First-principles data

[optB86b-vdW] 1T-zirconium ditelluride (No. 164): mass density = 6.45 g/cm^3, density of states at the Fermi level = 0.33 per eV per atom [experiment: density = 6.38 g/cm³]
[HSE (32% exact exchange)] Se center in Al38Ga8In2N48 at +0.6% lattice strain: E − E(unstrained binaries) = 28 meV per cation
[HSE06+D3] As3GaIn2 (No. 119): net spin moment = 0.0 Bohr magnetons per atom
[PBEsol] HfO2: the (−111) surface of monoclinic HfO2 with 1 Cl, 1 O and 3 H added, structure 30ae34: total energy change from the initial state = 0.06 eV
[r²SCAN] Si: the Si(001) surface with 2 F and 2 O added, structure 4f9a40: total energy change from the initial state = -1.38 eV
[r2SCANh] Er4Cu(C2O4)2(HPO3)4(OH)·7H2O (P1) (remark: 4f levels left out): theoretical electronic band gap = 3.2 eV
[HSE] NaLuTiO4 (P-421m): theoretical smallest direct band-gap energy Eg,dir = 4.21 eV
[r²SCAN] K3Na2AlO4 (P1): ΔEf = -1.9 eV atom⁻¹
[GGA-PBE] L12 Co3Ta(1 1 1) (No. 221), without spin polarization: vacuum work function = 4.9 eV
[r2SCAN+rVV10] Ga2LiZr(1 0 1) (No. 123): E_surf = 1.8 J m-2
[r²SCAN] Ga4HfV2 (No. 139): mass density = 8.79 g/cm^3, density of states at the Fermi level = 0.30 per eV per atom
[G₀W₀@r2SCAN (with r2SCAN's spin-orbit coupling added)] Bi2O15Si6 (No. 176): theoretical minimum direct band gap (G0W0+SOC) = 6.92 eV, theoretical direct QP gap minus fundamental QP gap (G_0W_0, SOC included) = 0.00 eV